DFT results

At the r²SCAN level, YZrGe2 (P2_1/m, No. 11) shows a net magnetic moment μ of 0.00 Bohr magnetons per atom.